DFT results

1. Mg2PN3 in Cmc21: r²SCAN density 3.12 g/cm3, energy relative to competing phases -244 meV per atom, cohesive energy 4.65 eV per atom
2. CdCl2 in R-3m: rev-vdW-DF2 density 4.05 g/cm3 [experiment: density 4.05 g/cm³ (hexagonal)]
3. V2RuB2 in P4/mbm: r²SCAN density 7.49 g/cm3, energy relative to competing phases 60 meV per atom, cohesive energy 6.26 eV per atom, electronic density of states at the Fermi level N(EF) 0.70 per eV per atom
4. Ir2O5 in C2/c: r²SCAN density 10.41 g/cm3, energy relative to competing phases 64 meV per atom, cohesive energy 4.82 eV per atom, electronic density of states at the Fermi level N(EF) 0.40 per eV per atom